Computed values

[r2SCAN meta-GGA] (130)-oriented Ti4N surface (space group Cmmm): work function Φ = 3.83 eV
[r2SCAN meta-GGA] NaCo3Ru4O12 (space group Im-3): G-modulus = 85 GPa, E = 227 GPa
[r2SCAN+U] Na6Mn2AlO3F7 (space group P3m1): net spin moment = 0.00 μ_B/atom
[r2SCAN meta-GGA] BaSc2Se4 (space group P2/m): average volume per atom = 29.1 Å³/atom
[r2SCAN+rVV10] GdBi3O6 (space group Ia-3): mass density = 8.82 g/cc, energy above the lowest-energy combination of other phases = 106 meV atom⁻¹, energy of cohesion = 4.77 eV per atom
[DFT (PBEsol)] (001)-oriented V2Fe4BeSi surface (space group P4/mmm), spin polarisation off: E_surf = 3.80 J/m2
[r2SCAN+rVV10] MgNb2RuSe6 (space group P-1): net spin moment = 0.00 μ_B/atom
[r2SCAN meta-GGA] (103)-oriented MnRhIr surface (space group P4/mmm): E_surf = 2.54 J/m2
[r2SCAN+rVV10] rock-salt SnSe: E_f = -0.44 eV per atom; vs measured: SnSe (Pnma): formation enthalpy -88.6 kJ/mol
[r2SCAN+U] Mn3MoO6 (space group Ia-3): E_f = -2.02 eV per atom
[r2SCAN meta-GGA] TbMo6S8 (space group R-3) (remark: 4f levels left out): theoretical E_gap = 0.00 eV; vs measured: band gap 0 eV (Mo6PbS8 type, a metal, no gap)
[r2SCAN+rVV10] (11-28)-oriented ScBrCl surface (space group P6_3mc): E_surf = 0.44 J/m2